Simulation summary

Q: What does N12-SX give for BaMg$_{3}$(110) [Fm-3m, cubic] (slab thickness = 22.0 Å)?
A: The work function is 2.37 eV.

Task: estimate the DFT-r2SCAN result for HfZr$_{2}$Cr$_{2}$N$_{5}$(010) [C2/m, monoclinic] (slab thickness = 8.9 Å).
Answer: work function 2.61 eV

Q: What does DFT-r2SCAN give for a (10-10) film of Mg$_{5}$Cu (approximately 9 Å in thickness, {11-20}-oriented in the parent hexagonal frame, silver in place of the outermost magnesium) (remark: doubtful)?
A: The work function is 4.20 eV.

Q: What does r²SCAN+SOC give for MgZrSb$_{2}$(10-10) [P-3m1, trigonal] (slab thickness = 14.1 Å)?
A: The work function is 4.82 eV.

Task: estimate the DFT (LDA) result for the (100) surface of YRuZn2 [I4/mmm] (8.0 Å film).
Answer: work function 3.87 eV

Task: estimate the rMS-RPBEl result for a (001) film of NbIr (about 10 Å thick, with V for the outermost Nb).
Answer: work function 4.17 eV

Q: What does DFT-HSE06 give for LaFeSi$_{2}$(100) [Cmcm, orthorhombic] (slab thickness = 4.1 Å)?
A: The work function is 3.24 eV.

Task: estimate the DFT-r2SCAN result for Ce$_{2}$Si$_{7}$(110) [Cmmm, orthorhombic] (slab thickness = 11.4 Å).
Answer: work function 4.33 eV